LiTlZn2O4 (space group I-42m) was studied in DFT (r2SCAN), where its average volume per atom equals 12.7 Å³ per atom.

Within DFT (r2SCAN), HoVO4 (space group I41/a) is found to have an n-type DOS effective mass of 3.5 m0, a N_C (300 K) of 1.6e+20 per cm³, an energy difference between the first and second conduction bands of 0.00 eV, a valence-band hole effective mass of 3.0 m0, a hole DOS effective mass of 5.8 m0 and an effective density of states in the valence band at 300 K of 3.5e+20 per cm³.

Ge2SiF8 (space group C2/m) was studied in r²SCAN+rVV10, where its mean net atomic charge of Ge from Bader analysis equals 1.59 e, its mean net atomic charge of Si from Bader analysis equals 3.41 e and its mean net atomic charge of F from Bader analysis equals -0.83 e.

Within DFT (r2SCAN), Tm2CoIn8 (space group P4/mmm) is found to have an average Bader volume per Tm atom of 17.2 Å³, an average Bader volume per Co atom of 15.7 Å³ and an average Bader volume per In atom of 24.6 Å³.

NiAuSe4 (space group P2/m, No. 10) was studied in DFT (r2SCAN), where its abs(m_spin) on Ni (SOC) equals 0.87 μ_B and its net spin moment μ_S from a spin-orbit calculation equals 1.01 μB per formula unit.

ZrRhGa5 (space group P4/mmm, No. 123) was studied in DFT (r2SCAN), where its interband imaginary permittivity ε″ at 0.5 eV equals 32, its interband imaginary permittivity ε″ at 0.75 eV equals 22, its interband imaginary permittivity ε″ at 1 eV equals 18, its interband imaginary permittivity ε″ at 1.25 eV equals 22, its interband imaginary permittivity ε″ at 1.5 eV equals 19 and its interband imaginary permittivity ε″ at 2 eV equals 19.

C13H10N2O6S (space group P-1, No. 2) was studied in r²SCAN+rVV10, where its heat of formation equals -0.27 eV atom⁻¹.

Within r²SCAN+rVV10, KBaHgBi (space group F-43m) is found to have a mean net atomic charge of K from Bader analysis of 0.72 e, a mean net atomic charge of Ba from Bader analysis of 1.25 e, a mean net atomic charge of Hg from Bader analysis of -0.47 e and a mean net atomic charge of Bi from Bader analysis of -1.51 e.

Sc6Mg2Fe (space group Amm2) was studied in DFT (r2SCAN), where its Fermi-level DOS projected onto Sc 3d orbitals (per eV per Sc atom) equals 1.04 and its Fermi-level DOS projected onto Fe 3d orbitals (per eV per Fe atom) equals 0.28.

Within r²SCAN+rVV10, AuTe2F (space group Cm, No. 8) is found to have an average Bader volume per Au atom of 24.6 Å³, an average Bader volume per Te atom of 28.8 Å³ and an average Bader volume per F atom of 15.6 Å³.

Within r²SCAN+rVV10, K3Ca2PaS6 (space group C2/m, No. 12) is found to have an effective hole mass along a direction 6° from the a axis of 2.5 m0, a m_h* (∥ b) of 3.1 m0 and a hole effective mass at 6° from the normal to the ab plane of 17 m0.

ordered CaSe0.5S0.5 (space group P4/nmm, No. 129) was studied in hybrid DFT (HSE06), where its calculated direct band gap equals 3.11 eV, its bandgap calculated with spin–orbit coupling (SOC) equals 2.98 eV and its calculated direct band gap with SOC equals 2.98 eV.

Y6CSe2S3 (space group C2/m) was studied in DFT (r2SCAN), where its reflectivity (450 nm) equals 17 %, its reflectivity (550 nm) equals 19 %, its reflectivity (633 nm) equals 49 % and its reflectivity (650 nm) equals 53 %.

Within r²SCAN+rVV10, RbAm2Cl6 (space group P-31m, No. 162) is found to have a saturation magnetic polarisation J_s of 0.49 T and a spin polarisation at the Fermi level of 100 %.

Within r²SCAN+U, Ca2MnF6 (space group P42/mnm, No. 136) is found to have a θ_CW of 0.25 K.

Within hybrid DFT (HSE06), Ca2PbSnS4 (space group P2/m, No. 10) is found to have a calculated bandgap energy of 2.04 eV.

Tb4Ir7Ge6 (space group Im-3m, No. 229) was studied in DFT (r2SCAN), where its absorption cross section per unit volume of a small sphere in water from 400 to 700 nm equals 8.2 μm²/μm³ and its absorption cross section per unit volume of a small sphere in water from 700 to 1350 nm equals 2.6 μm²/μm³.

La2MgAl2 (space group Cmmm, No. 65) was studied in DFT (r2SCAN), where its net spin moment equals 0.06 μB per atom.

Within r²SCAN+U, Li4CrF7 (space group F-43m, No. 216) is found to have an n-type DOS effective mass of 2.9 m0, a N_C (300 K) of 1.3e+20 per cm³, a spacing of the two lowest conduction bands in the spin channel of the CBM of 0.30 eV, an energy separation to the opposite-spin conduction band minimum of 1.21 eV, a valence-band hole effective mass of 17 m0 and a hole DOS effective mass of 24 m0.

Within DFT (r2SCAN), Ba2Pd3Ga5 (space group Ibam, No. 72) is found to have an interband imaginary permittivity ε″ at 0.5 eV of 96, an interband imaginary permittivity ε″ at 0.75 eV of 63, an interband imaginary permittivity ε″ at 1 eV of 45, an interband imaginary permittivity ε″ at 1.25 eV of 32, an interband imaginary permittivity ε″ at 1.5 eV of 22 and an interband imaginary permittivity ε″ at 2 eV of 13.

Within DFT (r2SCAN), K2Pt (space group Fm-3m) is found to have an energy offset between the first and second valence bands of 0.00 eV.

Within DFT (r2SCAN), Y3Mg3RhGa2 (space group P-62m, No. 189) is found to have an unscreened free-electron (Drude) plasma energy of 3.46 eV, a lowest of the three principal unscreened plasma energies of 3.11 eV, a position of the lowest plasmon resonance of 13.28 eV, a quasi-static Q_LSPR (−ε_1/ε_2) at 633 nm of 0.08, a solar absorptivity of the opaque material of 42 % and a luminous transmittance of a 10 nm thick film of 25 %.

Er2NiSn6 (space group Cmmm, No. 65) was studied in DFT (r2SCAN), where its hyperbolic spectral bandwidth Δ(ħω) equals 0.00 eV and its interband ε_2 averaged over 800–2500 nm equals 39.

C4H12BrP (space group P63mc, No. 186) was studied in r²SCAN+rVV10, where its shear modulus μ equals 1.4 GPa, its Young modulus equals 4.0 GPa, its Poisson's ratio equals 0.41, its crystal density equals 1.40 g/cc, its K equals 7.7 GPa and its universal anisotropy index A^U equals 3.7.